First-principles data

At the r²SCAN on HSE06 geometries level, the complex formed by a nitrogen substitutional on oxygen and a fluorine substitutional on oxygen in cubic Y2O3 (charge -1, spin 1/2, about C1 symmetry, nucleus: Y with 5 O at 2.23 to 2.36 Å and 1 F at 2.32 Å, with the most spin) (remark: hardly checked against measurements for such a metal; this charge is never the stable one; the orbital term is left out, and may be large; the isotropic part lacks core polarization) shows an isotropic ⁸⁹Y hyperfine coupling a of -31.4 MHz and an axial ⁸⁹Y hyperfine coupling b (A∥ = a + 2b) of -3.50 MHz.